Calculated properties

At the r2SCAN meta-GGA level, PtAlSi in Pnma shows an E_hull (compound itself excluded from the hull) of 5 meV atom⁻¹ and a DOS(EF) of 0.29 per eV per atom.
At the r2SCAN+rVV10 level, BaPbBiSb in Pmmm shows an integrated solar absorptance A_sol of an optically flat surface of 26 %, a plasmonic figure of merit −ε′/ε″ at 633 nm of 0.93, a R(633 nm) of 73 %, a visible light transmittance of a film 10 nm thick of 26 % and a reflectance difference between polarizations at 633 nm of 5 points.